monoclinic TiTaAl6 [#12] was studied in WC (remark: doubtful: it includes the strain energy of another functional's geometry), where its E_f equals -0.37 eV per atom.